Computed values

CaLa₄Mg (P4/mmm) | r2SCAN meta-GGA | max. atomic-sphere spin moment ms: 0.07 μ_B